DFT results

- Cu2CdSnTe4 (space group I-42m): r²SCAN theoretical largest gap near EF 0.483 eV, theoretical occupied-unoccupied gap 0.164 eV
- epsilon-InSe, two-dimensional crystal, layer count 2: r²SCAN+D3(BJ) effective mass of electrons 0.17 m_0
- PbGe2Br6, two-dimensional crystal: HSE theoretical largest gap near EF 3.175 eV, theoretical occupied-unoccupied gap 3.175 eV
- Ti12AgZn3 (space group P4/mmm): r²SCAN+SOC DOS within ~0.4 eV of EF 1.229 states/eV per atom
- ordered Ga0.375Al0.625As (space group Pm), Cd_Al (site 2 of 5), 1 out of 10: r²SCAN theoretical largest gap near EF 1.438 eV, theoretical occupied-unoccupied gap 0.000 eV
- ordered Hf0.8Ti0.2S0.2Se1.8 (space group Cm): HSE06+D3 theoretical smallest valence-to-conduction band gap at the same k-point 0.943 eV
- ordered Zn0.2Cd0.8Se (space group I-4): AK13 theoretical band gap Eg 2.10 eV
- CsRbFeH4 (space group I-4m2): MACE-MPA-0 (machine-learned potential) E_form -0.01 eV atom⁻¹
- InSbSe2 (space group R-3m): PET-OMAD-S (machine-learned potential) K0 48 GPa
- TiNiCo6 (space group Fm-3m): SCAN (remark: doubtful) magnetic moment 1.22 Bohr magnetons per atom
- Sr3Cu2Zn2Sb4 (space group P-3m1): DFT-LDA theoretical occupied-unoccupied gap 0.000 eV
- β-RbCrCl3 (space group C2/m), (100) surface, 18.0 Å thick layer: SOGGA (remark: not the ground state) max. atomic spin moment ms 3.629 μB